Computed values

Compound  Space group  Functional  Result  measured
tetragonal Ca13 Cd4 O17  P4/mmm, tetragonal  r2SCAN meta-GGA  density 4.23 g/cm³; energy above competing phases 65 meV/atom; cohesive energy 5.05 eV/atom  -
molybdenite (moly disulfide)  P6₃/mmc, hexagonal  vdW-DF-cx  density 5.04 g/cm³; energy above competing phases -295 meV/atom  density 5.06 g/cm³ (molybdenite)
tetragonal Hg1 Rb1 Rh2 Sn5  I4/mcm, tetragonal  r2SCAN meta-GGA  density 7.70 g/cm³; cohesive energy 3.42 eV/atom; states at Fermi level 0.299 per eV per atom  -
tetragonal Co1 Cr1 Mg1 O4  P4₁22, tetragonal  r2SCAN meta-GGA  density 4.68 g/cm³; energy above competing phases 62 meV/atom; cohesive energy 5.22 eV/atom  -
KLaZr7O16  R3  r2SCAN meta-GGA  density 5.57 g/cm³; energy above competing phases 8 meV/atom; cohesive energy 7.23 eV/atom  -
monoclinic Te6 V5  C2/m, monoclinic  r²SCAN+rVV10  density 6.40 g/cm³; energy above competing phases 41 meV/atom; cohesive energy 4.18 eV/atom  -
monoclinic Bi12 Cu12 Eu1 S36 Sr11  Pm, monoclinic  r2SCAN meta-GGA  density 5.62 g/cm³; energy above competing phases 17 meV/atom; cohesive energy 3.87 eV/atom  -
monoclinic I1 K1 Mn15 Se15  Cm, monoclinic  HSE06 hybrid DFT  density 4.15 g/cm³; energy above competing phases 72 meV/atom  -
monoclinic N6 Ta3 Zr1  P2₁/m, monoclinic  r2SCAN meta-GGA  density 10.88 g/cm³; energy above competing phases 27 meV/atom; cohesive energy 7.21 eV/atom; states at Fermi level 0.17 per eV per atom  -
hexagonal C1 Mo2 Si3 Zr3  P6₃/mcm, hexagonal  r2SCAN meta-GGA  density 6.77 g/cm³; energy above competing phases 20 meV/atom; cohesive energy 6.35 eV/atom; states at Fermi level 0.50 per eV per atom  -
rhombohedral Ga1 In3 O6  R3̄, rhombohedral  r2SCAN meta-GGA  density 6.94 g/cm³; energy above competing phases 20 meV/atom; cohesive energy 4.60 eV/atom  -
Th2MgZnAs2N2  P-4m2  r2SCAN meta-GGA  density 7.78 g/cm³; energy above competing phases -15 meV/atom; cohesive energy 5.22 eV/atom  -
tetragonal Hf23 O64 Pa1 Sc1 Si7  P4̄2m, tetragonal  r2SCAN meta-GGA  density 9.07 g/cm³; energy above competing phases 78 meV/atom; cohesive energy 7.46 eV/atom  -
MnVO2  R-3m  r²SCAN+U  density 5.45 g/cm³; energy above competing phases 66 meV/atom  -
Rh7PdZn6Te  P3m1  r2SCAN meta-GGA  density 10.63 g/cm³; energy above competing phases 76 meV/atom; cohesive energy 3.91 eV/atom; states at Fermi level 0.67 per eV per atom  -
tetragonal Co1 Sn1 W2  I4/mmm, tetragonal  r2SCAN meta-GGA  density 13.37 g/cm³; energy above competing phases 174 meV/atom; cohesive energy 5.81 eV/atom; states at Fermi level 0.45 per eV per atom  -
tetragonal Na1 Rh1 Sn2  I4̄2d, tetragonal  r2SCAN meta-GGA  density 6.06 g/cm³; energy above competing phases 340 meV/atom; cohesive energy 3.33 eV/atom; states at Fermi level 0.54 per eV per atom  -
Al23O7  C2/m  r²SCAN+rVV10  density 2.88 g/cm³; energy above competing phases 81 meV/atom; cohesive energy 4.77 eV/atom; states at Fermi level 0.22 per eV per atom  -
hexagonal B4 Pb3 Sc2 Zr1  P6̄m2, hexagonal  r2SCAN meta-GGA  density 8.43 g/cm³; states at Fermi level 0.308 per eV per atom  -
cubic Fe1 Ge1 Pa1  F4̄3m, cubic  r2SCAN meta-GGA  density 10.39 g/cm³; cohesive energy 5.17 eV/atom; states at Fermi level 0.51 per eV per atom  -
rhombohedral Al16 Pd7 Sc6  R3m, rhombohedral  r2SCAN meta-GGA  density 4.98 g/cm³; energy above competing phases 59 meV/atom; cohesive energy 4.52 eV/atom; states at Fermi level 0.55 per eV per atom  -
orthorhombic Ag3 Hg1 Pd4  Amm2, orthorhombic  r2SCAN meta-GGA  density 12.03 g/cm³; energy above competing phases 26 meV/atom; cohesive energy 3.29 eV/atom; states at Fermi level 0.37 per eV per atom  -
tetragonal Al1 Cu1 Pt2  I4/mmm, tetragonal  r2SCAN meta-GGA  density 14.53 g/cm³; energy above competing phases -51 meV/atom; cohesive energy 5.46 eV/atom; states at Fermi level 0.23 per eV per atom  -
hexagonal Co1 Eu1 P1  P6₃/mmc, hexagonal  r2SCAN meta-GGA  density 7.28 g/cm³; energy above competing phases 122 meV/atom; cohesive energy 4.29 eV/atom; states at Fermi level 1.01 per eV per atom  -
orthorhombic Ca3 Cu12 O16 Pd1  Fmm2, orthorhombic  HSE06 hybrid DFT  density 5.94 g/cm³; energy above competing phases 87 meV/atom  -
Ti6GeSi  P-4  r2SCAN meta-GGA  density 4.85 g/cm³; energy above competing phases 17 meV/atom; cohesive energy 5.09 eV/atom; states at Fermi level 0.66 per eV per atom  -
BiHf8Zr7O32  Cm  r2SCAN meta-GGA  density 8.42 g/cm³; energy above competing phases 50 meV/atom; cohesive energy 7.39 eV/atom  -
cubic Ac3 Pd12 S16 Th1  Fm3̄, cubic  r2SCAN meta-GGA  density 7.06 g/cm³; energy above competing phases -7 meV/atom; cohesive energy 4.65 eV/atom; states at Fermi level 0.34 per eV per atom  -
tetragonal Ba1 O1 Sr1 Te1  P4/nmm, tetragonal  r2SCAN meta-GGA  density 5.13 g/cm³; energy above competing phases 49 meV/atom; cohesive energy 4.73 eV/atom  -
monoclinic In1 La1 S4 Sr1  P2₁, monoclinic  r²SCAN+rVV10  density 4.24 g/cm³; energy above competing phases 84 meV/atom; cohesive energy 4.85 eV/atom  -
monoclinic Al1 Cs2 Ga1 S1 Se3  C2/c, monoclinic  r2SCAN meta-GGA  density 4.20 g/cm³; energy above competing phases 31 meV/atom; cohesive energy 3.59 eV/atom  -
orthorhombic Ni2 Pb1 V1  Pmmn, orthorhombic  r2SCAN meta-GGA  density 9.20 g/cm³; cohesive energy 4.14 eV/atom; states at Fermi level 0.587 per eV per atom  -